{"compound": "Sc-doped polar orthorhombic Hf0.5Zr0.5O2 (Pca2₁) with Sc on 12.5% of cation sites and charge-compensating vacancies on 3.12% of O sites", "system": "εxx = εyy = -2% referred to the polar phase's (001) plane, this phase's own lowest-energy orientation, one SQS realization, Hf14Zr14Sc4O62", "method": "r2SCAN+rVV10", "mean Sc charge state from Bader partitioning, positive for electron loss [e]": 2.12, "mean Hf charge state from Bader partitioning, positive for electron loss [e]": 2.72, "mean Zr charge state from Bader partitioning, positive for electron loss [e]": 2.68, "mean O charge state from Bader partitioning, positive for electron loss [e]": -1.36}
{"compound": "antipolar orthorhombic (Pbca) HfO2 with Sc on 6.25% of the cation sites and V on 6.25% of the cation sites", "system": "stress-free, one quasi-random Hf28Sc2V2O64 cell", "method": "r2SCAN+rVV10", "mean Sc charge state from Bader partitioning, positive for electron loss [e]": 2.13, "mean Hf charge state from Bader partitioning, positive for electron loss [e]": 2.73, "mean V charge state from Bader partitioning, positive for electron loss [e]": 2.35, "mean O charge state from Bader partitioning, positive for electron loss [e]": -1.33}
{"compound": "antipolar orthorhombic (Pbca) HfO2 with Sc on 6.25% of the cation sites and compensating vacancies on 1.56% of the O sites", "system": "clamped to the polar phase's (111) plane at -1% biaxial strain, in its own lowest orientation, one quasi-random Hf30Sc2O63 cell", "method": "r2SCAN+rVV10", "mean Sc charge state from Bader partitioning, positive for electron loss [e]": 2.11, "mean Hf charge state from Bader partitioning, positive for electron loss [e]": 2.73, "mean O charge state from Bader partitioning, positive for electron loss [e]": -1.36}
{"compound": "antipolar orthorhombic (Pbca) ZrO2 with Sc on 12.5% of the cation sites and compensating vacancies on 3.12% of the O sites", "system": "clamped to the polar phase's (001) plane at -2% biaxial strain, in its own lowest orientation, one quasi-random Zr28Sc4O62 cell", "method": "r2SCAN+rVV10", "mean Sc charge state from Bader partitioning, positive for electron loss [e]": 2.12, "mean Zr charge state from Bader partitioning, positive for electron loss [e]": 2.68, "mean O charge state from Bader partitioning, positive for electron loss [e]": -1.35}